According to r2SCAN+rVV10, the reaction O-Si(NMe2)3* + NH3 → O-Si(NH2)(NMe2)2* + HNMe2 (co-reactant's ligand exchange; following O-H* + Si(NMe2)4 → O-Si(NMe2)3* + HNMe2; the grafted Si is bonded to one O of the surface) on OH-terminated α-cristobalite SiO2(101) with 4.9 OH nm⁻² as single silanols (simulation cell of area 1.63 nm²) (remark: this method missed its lab check on barriers; a higher saddle may lie on the way) has an energy barrier relative to the adsorbed reactants of 1.41 eV, an E_TS relative to the separated reactants of 0.72 eV and a ΔE‡_rev (adsorbed products → TS) of 1.33 eV.

According to ωB97M-V//r2SCAN+rVV10, the reaction SiH3CH3(g) + H* → SiH2CH3* + H2(g) (exchange with a surface group; the two bonds swap partners) at a surface Ge atom on hydrogen-terminated Ge(001)-2×1 surface (surface supercell of 2.56 nm²) (remark: not checked against measurements) has an activation barrier relative to the adsorbed state of 2.66 eV, a transition state energy with respect to the isolated reactants of 2.32 eV, a ΔE‡_rev (adsorbed products) of 2.64 eV and an overall activation energy, largest rise from any state to a later one, with desorption included of 2.66 eV.

At the HSE06-D3(BJ)//r2SCAN+rVV10 with a CCSD(T) cluster correction level, the etch step (*Si)3Si(OH) + HBr(g) → (*Si)3SiBr + H2O(g) (HBr replacing OH) on Si(111), with one OH on each top Si atom (1.15 nm² cell) (remark: r2SCAN+rVV10 missed its lab check on barriers; a higher saddle may lie on the way; the saddle covers only a later part of the step) shows an activation barrier relative to the adsorbed reactants of 0.59 eV.